{"formula": "NiBi2O6", "sg": "P42/mnm", "xc": "r2SCAN+U", "theoretical density [g/cc]": 8.38, "energy relative to competing phases [meV atom⁻¹]": 13}
{"formula": "PbHg2I6", "sg": "C2/c", "xc": "r2SCAN+rVV10", "theoretical density [g/cc]": 6.11, "energy relative to competing phases [meV atom⁻¹]": 27, "energy of cohesion [eV per atom]": 1.92}
{"formula": "2H-CdI2", "xc": "r2SCAN+rVV10", "theoretical density [g/cc]": 5.65, "energy relative to competing phases [meV atom⁻¹]": -80, "energy of cohesion [eV per atom]": 2.12, "experiment": "density 5.67 g/cm³ (α (C6)), cohesive energy 126 kcal/mol, or 1.821 eV per atom (CdI2 type)"}
{"formula": "cubic BaF2", "sg": "Fm-3m", "xc": "r2SCAN+rVV10", "theoretical density [g/cc]": 4.97, "energy of cohesion [eV per atom]": 5.56, "experiment": "density 4.89 g/cm³ (fluorite, single crystal), cohesive energy 5.31 eV per atom (heats of formation)"}